Computed values

Sb substitutional at the Bi site of freestanding single-layer BiOCl; r2SCAN+rVV10; most stable charge state for E$_F$ at midgap 0.00 e
LiF (100) surface, ligand transfer F* + SOCl2 → Cl* + SOFCl, which hands Cl to a top Li atom (originally bonded to 5 F), surface unit cell of 1.18 nm²; r2SCAN+rVV10; d(Cl–Li) of the new bond in the product 2.37 Å
polar orthorhombic (Pca21) HfO2 with Pr on 12.5% of the cation sites and compensating vacancies on 3.12% of the O sites, stress-free, one quasi-random Hf28Pr4O62 cell, uniform polarization reversal with oxygen crossing the cation planes, through Pbcm; r2SCAN+rVV10 (remark: the polar phase is strongly distorted; includes an atom's hop to another site; 4f levels left out); V‡ per cation site 33.90 Å^3; calculated bandgap (at the transition state) 3.62 eV
Mo3Si (space group Pm-3n), dissolved Al, rich limits set by the pure elements or spontaneous vacancies, ignoring other compounds; r2SCAN (remark: this method missed its lab check; this route is in doubt); equilibrium activation energy Q for diffusion via Mo vacancies in the Mo-rich limit, measured from its lowest-energy site 6.39 eV; Q (V_Mo mechanism, equilibrium, Si-rich, from the most stable site) 4.18 eV
a-Ga-Zn-O (cation ratio Ga:Zn = 1:1), O atom (bonded to 2 Ga and 1 Zn; 3.24 Å from the defect) at an O vacancy (charge +2; the missing O was bonded to 2 Ga and 2 Zn; nearest metals Ga at 1.9 Å, Zn at 2.2 Å, Zn at 2.3 Å, Ga at 3.3 Å and Zn at 3.6 Å); LAK on r2SCAN geometries (remark: such values missed their lab check; a learned potential made the glass; includes a lasting rearrangement of the glass); ¹⁷O QCC (C_Q) 5.05 MHz
Sn–O bond cleavage in SnF$_3$-OSn(OH)$_3$ (a cluster model of SnO$_2$) by HF together with H$_3$O⁺ in aqueous solution, microsolvated by 3 additional H2O, c(preassociated etchant) = 1 mol/L, entering ligand first adds to the metal center; LC-ωPBE-D3(BJ)/SMD//B3LYP-D4 (remark: this method missed its lab check; includes the metal's uptake of water; the metal may hold too few waters; forms with a further bridge, which can be much lower, were left out); ΔG(separated reactants → reactant complex) at 25 °C -165.6 kJ/mol; Gibbs energy of activation for TS1 measured from the separated reactants (Sn-F formation and H transfer, 25 °C) -102.8 kJ/mol; Gibbs free energy of the intermediate (bond intact, new non-water ligand on the metal) relative to the separated reactants at 25 °C -189.4 kJ/mol; Gibbs free energy of TS2 (Sn–O bond cleavage) relative to the separated reactants at 25 °C -121.5 kJ/mol
the aqueous cleavage of the Si-N bond of Si(SiH3)3-NHSiH3 (a cluster model of silicon-rich nitride) by HF, 3 further explicit waters, etchant at 1 mol/L, associative path; PBE0-D3(BJ)/SMD//B3LYP-D4 (remark: this method missed its lab check; ωB97M-V's Si-N barriers are far below those from measured etch rates); ΔG‡(25 °C, largest rise from reactants or any earlier minimum) 62.8 kJ/mol; log10(k$_{Eyring}$/s⁻¹) per bond at 25 °C with 1 mol/L etchant 1.8
one more H atom on RhAl(110) with Al/Rh termination and 11.9 H per nm² already adsorbed, 1.01 nm² surface supercell; rev-vdW-DF2 (remark: this method missed its lab check on clean surfaces); ΔE$_f$ (vs. H$_2$(g)) -0.12 eV; adsorption energy difference from the bare surface (positive if weaker) 0.38 eV